Computed values

monoclinic AuW$_{2}$ (No. 12) by vdW-DF-cx => DOS within ~0.2 eV of E$_{F}$ 0.705 states/eV per atom
tetragonal Ga$_{2}$ZnIr$_{2}$Co$_{2}$Cr (No. 99) by r2SCAN => DOS within ~0.2 eV of E$_{F}$ 0.409 states/eV per atom, spin polarization near the Fermi level 22.88 %, largest local magnetic moment (spin contribution) 2.200 μB
cubic Ag$_{3}$Pt (No. 221) by HSE06 (remark: doubtful) => DOS within ~0.2 eV of E$_{F}$ 0.248 states/eV per atom
tetragonal Ga$_{2}$PtSrSi (No. 107), at 10 GPa by MS0 => DOS within ~0.2 eV of E$_{F}$ 0.355 states/eV per atom
tetragonal AlCuRu$_{2}$ (No. 123) by r2SCAN => DOS within ~0.2 eV of E$_{F}$ 0.773 states/eV per atom, ⟨v$_{F}$⟩ 3.983 10⁵ m/s, shear modulus (VRH average) 112.2 GPa, E$_{VRH}$ 290.0 GPa, C$_{11}$ 431.6 GPa, C$_{12}$ 74.96 GPa
orthorhombic CuRh$_{2}$Pd$_{2}$ (No. 63), on the lattice of Ni2Pd2Cu by r2SCAN => DOS within ~0.2 eV of E$_{F}$ 1.342 states/eV per atom
orthorhombic W$_{2}$TaB$_{4}$ (No. 71) by r2SCAN => DOS within ~0.2 eV of E$_{F}$ 0.292 states/eV per atom
Ti2Ag (I4/mmm), -1.5% uniaxial strain along [001] by r2SCAN+D3(BJ) => DOS within ~0.2 eV of E$_{F}$ 0.521 states/eV per atom, ⟨v$_{F}$⟩ 3.989 10⁵ m/s, energy relative to the unstrained structure 0.377 meV per atom, uniaxial stress σ (positive in tension) -0.853 GPa
tetragonal CuPt$_{5}$P (No. 123), -2.4% uniaxial strain along [100] by r2SCAN => DOS within ~0.2 eV of E$_{F}$ 0.708 states/eV per atom, energy relative to the unstrained structure 3.567 meV per atom, uniaxial stress σ (positive in tension) -3.223 GPa
orthorhombic Ru$_{5}$Rh (No. 65) by r2SCAN => DOS within ~0.2 eV of E$_{F}$ 1.009 states/eV per atom, shear modulus (VRH average) 205.9 GPa, E$_{VRH}$ 510.0 GPa, Poisson's ratio ν$_{H}$ in the Hill approximation 0.238, aggregate compressional wave velocity V$_{P}$ 6.951 km/s, transverse acoustic velocity v$_{T}$ in polycrystalline form 4.074 km/s
Ta6GaAl (P-6m2), on the lattice of Zr6GaAl by v2-sregTM => DOS within ~0.2 eV of E$_{F}$ 1.482 states/eV per atom
trigonal NiRuCoSi$_{6}$ (No. 156) by LDA => DOS within ~0.2 eV of E$_{F}$ 0.363 states/eV per atom
monoclinic Ag$_{7}$Pt$_{3}$ (No. 12), +1.5% biaxial strain in the (001) plane, other dimensions held by PBEsol => DOS within ~0.2 eV of E$_{F}$ 0.388 states/eV per atom, energy relative to the unstrained structure 7.562 meV per atom, direction-averaged in-plane stress σ$_{ip}$ (positive for tension) 4.798 GPa
hexagonal ZrU$_{2}$ (No. 191) by LDA+SOC => DOS within ~0.2 eV of E$_{F}$ 2.070 states/eV per atom, ⟨v$_{F}$⟩ 1.722 10⁵ m/s
tetragonal Al$_{2}$PtNi (No. 123) by PBEsol => DOS within ~0.2 eV of E$_{F}$ 0.415 states/eV per atom, ⟨v$_{F}$⟩ 6.588 10⁵ m/s
hexagonal PdLa$_{2}$As$_{2}$ (No. 194), +1% biaxial strain in the (0001) plane by PBEsol => DOS within ~0.2 eV of E$_{F}$ 0.201 states/eV per atom, energy relative to the unstrained structure 2.576 meV per atom, direction-averaged in-plane stress σ$_{ip}$ (positive for tension) 1.698 GPa
cubic Al$_{3}$U (No. 221) by PBEsol+SOC (remark: not the ground state) => DOS within ~0.2 eV of E$_{F}$ 1.612 states/eV per atom, largest local magnetic moment (spin contribution) 1.465 μB, max. abs. orbital moment on a single atom 1.544 μB
tetragonal Ti$_{4}$O$_{5}$ (No. 87) by r2SCAN-L => DOS within ~0.2 eV of E$_{F}$ 0.458 states/eV per atom
monoclinic NiMnZr$_{8}$ (No. 12), +1.5% uniaxial strain along [010] by r2SCAN => DOS within ~0.2 eV of E$_{F}$ 1.136 states/eV per atom, energy relative to the unstrained structure 2.190 meV per atom, uniaxial stress σ (positive in tension) 2.014 GPa
PtCo3Ni (R3m), +1.5% uniaxial strain along [010], other dimensions held by HSEsol => DOS within ~0.2 eV of E$_{F}$ 0.263 states/eV per atom, spin polarization near the Fermi level -6.20 %, largest local magnetic moment (spin contribution) 2.308 μB, energy relative to the unstrained structure -24.65 meV per atom, uniaxial stress σ (positive in tension) 1.676 GPa
tetragonal Cu$_{5}$Ni$_{3}$ (No. 99) by PBEsol+SOC => DOS within ~0.2 eV of E$_{F}$ 0.921 states/eV per atom
Pd4Co5 (I4/mmm), no spin by MS-PBEl => DOS within ~0.2 eV of E$_{F}$ 2.064 states/eV per atom
tetragonal PtRu$_{2}$Nb (No. 123) by optB88-vdW => DOS within ~0.2 eV of E$_{F}$ 0.797 states/eV per atom, ⟨v$_{F}$⟩ 4.622 10⁵ m/s
tetragonal Al$_{4}$Fe$_{3}$Mn (No. 123) by HSE06 (remark: doubtful: it relaxed to a cell whose proportions differ from the given one's by over 8%) => DOS within ~0.2 eV of E$_{F}$ 0.290 states/eV per atom, spin polarization near the Fermi level -49.57 %, largest local magnetic moment (spin contribution) 3.946 μB
rhombohedral TaSe$_{2}$ (No. 160), at 6 GPa by vdW-DF3-opt2 => DOS within ~0.2 eV of E$_{F}$ 0.776 states/eV per atom, ⟨v$_{F}$⟩ 2.927 10⁵ m/s
rhombohedral In$_{2}$AgCo$_{2}$Pd$_{3}$ (No. 160) by r2SCAN (remark: doubtful) => DOS within ~0.2 eV of E$_{F}$ 0.499 states/eV per atom, spin polarization near the Fermi level -32.25 %
orthorhombic ZnRh$_{2}$Hf$_{2}$ (No. 71), on the lattice of Hf2Co2Zn by vdW-DF-C09 => DOS within ~0.2 eV of E$_{F}$ 0.727 states/eV per atom
NiAs-type CrS (P63/mmc), on the lattice of TiS by r2SCAN => DOS within ~0.2 eV of E$_{F}$ 0.559 states/eV per atom, ⟨v$_{F}$⟩ 3.803 10⁵ m/s, spin polarization near the Fermi level 19.79 %, shear modulus (VRH average) 53.59 GPa, E$_{VRH}$ 90.21 GPa, C$_{11}$ 111.2 GPa
inverse Heusler CoFe$_{2}$Si by GAM => DOS within ~0.2 eV of E$_{F}$ 0.684 states/eV per atom, ⟨v$_{F}$⟩ 3.616 10⁵ m/s, spin polarization near the Fermi level -38.47 %, largest local magnetic moment (spin contribution) 2.803 μB
tetragonal In$_{3}$CuCo$_{4}$ (No. 123) by PBEsol => DOS within ~0.2 eV of E$_{F}$ 0.994 states/eV per atom, spin polarization near the Fermi level -52.76 %, shear modulus (VRH average) 52.82 GPa, E$_{VRH}$ 141.8 GPa, C$_{11}$ 165.6 GPa, C$_{12}$ 141.7 GPa
orthorhombic NiTiSi$_{4}$ (No. 22) by LDA => DOS within ~0.2 eV of E$_{F}$ 0.594 states/eV per atom
monoclinic ordered BaSi$_{0.25}$Ge$_{0.75}$ (No. 8) by r2SCAN+SOC => DOS within ~0.2 eV of E$_{F}$ 0.283 states/eV per atom